Computed values

crystal  symmetry  theory  volume [Å³ per atom]
InGaN2  P-421m  DFT-r2SCAN  13.3
Na2Ti4O9  P-3c1  DFT-PBEsol  11.4